Computed values

With r²SCAN, we obtain for Si-for-Ni substitution at the (111) twin boundary of MnP-structure NiSi (number of solute atoms per unit GB area = 0.88 nm⁻²) (remark: not checked against measurements) a segregation energy from the same sort of site in bulk NiSi (negative if bound) (most stable site) of -1.32 eV.